Simulation summary

1. AuZr7 (space group P4/mmm): GGA-PBEsol lowest optical-branch frequency at the BZ center (negative for an imaginary mode) 43.60 cm-1
2. ZnPdZrMg (space group F-43m): GGA-PBEsol lowest optical-branch frequency at the BZ center (negative for an imaginary mode) 107.2 cm-1, electron-phonon coupling parameter 0.335, electron mean free path λ (300 K) 6.329 nm
3. CoGe2 (space group Fm-3m), fixed CoSi2 cell: GGA-PBEsol lowest optical-branch frequency at the BZ center (negative for an imaginary mode) 254.8 cm-1
4. SrClBr (space group R-3m): r²SCAN lowest optical-branch frequency at the BZ center (negative for an imaginary mode) 60.60 cm-1, average high-frequency dielectric constant 2.931, polarization-averaged long-wavelength refractive index 1.712, signed birefringence (nε − nω) 0.000